Computed values

When orthorhombic intermetallic Th3In5 [Cmcm] is calculated with PBE, the calculated band gap is 0.00 eV. We ran r2SCAN+rVV10 on hexagonal LiSm3SiS7 [P6_3] and found that its mean atomic volume is 20.6 Å³/atom. When orthorhombic MgSnN2 (magnesium tin nitride) [Pmc2_1] is calculated with r2SCAN+rVV10, the E_form is -0.56 eV per atom. We ran PBEsol on orthorhombic ScZrP (scandium zirconium phosphide) [Pnma] and found that its magnetic moment per atom is 0.00 μB per atom. When K3Nb2AsSe11 [Cc] is calculated with r2SCAN+rVV10, the calculated density is 4.41 g/cm³, the energy relative to competing phases is -8 meV/atom and the energy of cohesion is 3.74 eV per atom. We ran PBEsol on LiSrTl [P63/mmc] and found that its E_form is -0.29 eV per atom. When orthorhombic La3VC3 (lanthanum vanadium carbide) [Cmcm] is calculated with r2SCAN, the charge-current spin polarization P_j (majority spin positive) is 0.0 %, the minimum plasma frequency over all directions is 0.99 eV, the maximum directional plasma frequency ω_p,max is 2.08 eV, the resistivity scaling figure of merit ρ_0 × λ is 58.9 10⁻¹⁶ Ω m², the ρλ figure of merit along the optimum axis is 34.1 10⁻¹⁶ Ω m² and the ρ × λ (worst-case axis) is 130.7 10⁻¹⁶ Ω m². We ran r2SCAN on tetragonal TiMoGe (titanium molybdenum germanide) [P4/nmm] and found that its E_form is -0.43 eV per atom. When cubic intermetallic ThCoBi [F-43m] is calculated with r2SCAN+rVV10, the electron effective mass m* is 0.49 mₑ. When orthorhombic intermetallic YCuZn [Imm2] is calculated with r2SCAN, the calculated density is 6.47 g/cm³, the energy relative to competing phases is 9 meV/atom, the energy of cohesion is 3.50 eV per atom and the DOS at E_F is 0.66 per eV per atom. We ran r2SCAN+rVV10 on alpha-cristobalite SiO2 and found that its static dielectric constant ε_0 is 4.1. As measured, it has a static permittivity of 3.81 (cristobalite, ceramic, microwave frequency). We ran rev-vdW-DF2 on rock-salt TlBr [Fm-3m] and found that its magnetic moment per atom is 0.00 μB per atom.